DFT results

Formula & Space group & Functional & Shear modulus (Hill average) [GPa] & Young's modulus (Hill average) [GPa] & Energy of mixing from GaAs and GaN in the F-43m structure [meV/atom] & Poisson's ratio (Hill average) & Vickers hardness (empirical estimate) [GPa] & Longitudinal speed of sound in a polycrystal [km/s] \\
\hline
Ga$_4$As$_3$N & #215 & PET-MAD-S 1.6 (machine-learned potential) & 45.32 & 114.8 & 220.3 & 0.266 & 6.843 & 5.074 \\